Calculated properties

crystal & space group & case & theory & result \\
\hline
I$_{6}$NaTa & C2/m & ε$_{biax}$ = -2% in the (010) plane & HSE06+D3 & maximum distance from Na to its first-shell neighbors 3.265 angstrom; strain perpendicular to the (010) plane 0.837 % \\
H$_{16}$Na$_{2}$O$_{12}$S & P$\bar{1}$ & ε$_{biax}$ = +1.5% in the (001) plane & HSE06+D3 & maximum distance from Na to its first-shell neighbors 2.625 angstrom \\